DFT results

tetragonal Ga₂S₂Te in No. 109, [100] axis strained uniaxially by -3% / WC / strain energy per atom 4.070 meV atom⁻¹ / uniaxial stress σ (positive in tension) -1.627 GPa
orthorhombic Ta₃V₂W in No. 65 / MS1 / mean density of states in a window of roughly ±0.2 eV centred on EF 1.310 states/eV per atom
tetragonal Mg₂HgZn₂Se₅ in No. 119 / MN15-L / calculated E_gap 1.6 eV
trigonal HfTiVN₃ in No. 156, -1.6% equibiaxial strain in (0001) / HSE06 hybrid DFT / mean density of states in a window of roughly ±0.2 eV centred on EF 0.371 states/eV per atom / strain energy per atom 5.565 meV atom⁻¹ / average in-plane stress (tensile positive) -5.438 GPa
tetragonal Rb₂CdF₄ in No. 139, -0.8% equibiaxial strain in (001) / SevenNet-0 (machine-learned potential) / strain energy per atom 0.599 meV atom⁻¹ / average in-plane stress (tensile positive) -0.608 GPa
rhombohedral CsLuSTe in No. 160 / rSCAN / calculated E_gap 1.4 eV
tetragonal MgNi₂Al in No. 123, [110] axis strained uniaxially by +0.75% / r2SCAN meta-GGA / mean density of states in a window of roughly ±0.2 eV centred on EF 0.536 states/eV per atom / average electron speed at the Fermi level 4.871 10⁵ m/s / strain energy per atom 0.180 meV atom⁻¹ / uniaxial stress σ (positive in tension) 1.145 GPa
hexagonal Sr₂Ag₈ZnHg in No. 187 / DFT-LDA / ΔHf -0.2 eV atom⁻¹
trigonal Ti₃S₃Se₂Te in No. 156 / HSE06 hybrid DFT (remark: doubtful: it includes the strain energy of another functional's geometry) / ΔHf -1.3 eV atom⁻¹
HfTiNi2Ge4 in P4mm / HSE06 hybrid DFT / volume per atom 15 Å3/atom
cubic Ti₆PdCu in No. 200 / r2SCAN meta-GGA / volume per atom 16 Å3/atom
trigonal V₅W₄ in No. 164 / mBEEF / calculated E_gap 0.0 eV
hexagonal BeZn₂SeTe₂ in No. 186 / MACE-MPA-0 (machine-learned potential) / lowest optical phonon frequency at Γ (imaginary shown as negative) 26.76 cm⁻¹
orthorhombic NbTiMo₂ in No. 44 / PET-OMAD-S (machine-learned potential) / isotropic shear modulus μ (Hill approximation) 57.54 GPa / Young's modulus E in the Hill approximation 156.2 GPa / Poisson's ratio νH in the Hill approximation 0.358 / longitudinal sound speed in the polycrystalline material 5.465 km/s / transverse sound velocity vt of the polycrystalline aggregate 2.572 km/s / Debye temperature from elastic constants 342.9 K
tetragonal SrCuPtGe₂ in No. 119 / r2SCAN meta-GGA / mean density of states in a window of roughly ±0.2 eV centred on EF 0.454 states/eV per atom / direction-averaged ωp 5.460 eV / intraband plasma frequency ωp (E ∥ ab) 5.330 eV / intraband plasma frequency ωp (E ∥ c) 5.711 eV / bulk resistivity × MFP, directional mean 12.15 10⁻¹⁶ Ω m² / (ρλ)_ab 11.71 10⁻¹⁶ Ω m²
orthorhombic NH₄At in No. 44, -1% equibiaxial strain in (001) / N12 / volume per atom 18 Å3/atom
cubic LiVCoAl in No. 216 / vdW-DF-cx / calculated smallest direct gap 0.830 eV
InGa5As6 in P31m, -3% uniaxial strain along [11-20] / r²SCAN+rVV10 / calculated smallest direct gap 0.560 eV
tetragonal NiAl₄Ga in No. 123 / TM / mean density of states in a window of roughly ±0.2 eV centred on EF 0.246 states/eV per atom
cubic Hf₃PbO₈ in No. 215 / DFT (PBEsol) / volume per atom 11 Å3/atom
trigonal Cu₂ZrAs₂ in No. 164 / DFT (PBEsol) (remark: without LO-TO splitting) / highest-frequency Γ mode without LO–TO splitting 247 cm⁻¹
triclinic InGa₃S₄Te₂ in No. 1 / DFT (PBEsol) / volume per atom 26 Å3/atom
orthorhombic ZrMo₃CN in No. 44 / SCAN (remark: doubtful: it includes the strain energy of another functional's geometry) / ΔHf -0.4 eV atom⁻¹
monoclinic Na₂MgZrSe₄ in No. 10, +1% equibiaxial strain in (010) / HSE12 / calculated E_gap 1.7 eV
Sr4Pt in P2/m / HISS / mean density of states in a window of roughly ±0.2 eV centred on EF 0.622 states/eV per atom
tetragonal W₃Mo₃Al₂ in No. 115 / r2SCAN meta-GGA / crystallographic density Dx 12.03 g/cm^3 / average nearest-neighbor distance ⟨dNN⟩ 2.718 angstrom / lattice parameter a 4.331 angstrom / lattice parameter c 6.572 angstrom / average of the 12 shortest interatomic distances from the Al site 2.833 angstrom
W2RuPt in Pmmm / DFT (PBEsol) / room-temperature resistivity 12 μΩ·cm
rhombohedral CoPt₃Al₄ in No. 146 / PET-OMat-S (machine-learned potential) / volume per atom 14 Å3/atom
MgCd3SeSTe2 in Pm / HLE16 / average ε∞ 5.029 / isotropically averaged refractive index n(λ → ∞) 2.243
SrLuZn2Si2 in P-3m1 / DFT (PBEsol) (remark: without LO-TO splitting) / highest-frequency Γ mode without LO–TO splitting 345 cm⁻¹
tetragonal NbPt₄ in No. 87 / r2SCAN meta-GGA (remark: without LO-TO splitting) / highest-frequency Γ mode without LO–TO splitting 171 cm⁻¹
monoclinic VPtSSe₃ in No. 6 / r²SCAN+D3(BJ) / average of the 6 shortest interatomic distances from the V site 2.489 angstrom